Crystal, System, Theory, Remark, "ΔE_elec(IM), bond not yet cleaved, referenced to separated reactants [kJ/mol]", Electronic energy of the post-reaction complex with respect to the separated reactants [kJ/mol]
Ge–Se bond oxidation in GeH₂(OH)-SeGeH₃ (GeSe cluster model) by aqueous Br₂, "3 further explicit waters, etchant at 1 mol/L, multistep oxidation", ωB97M-V/SMD//B3LYP-D4, this method missed its lab check, -68.5, -145.4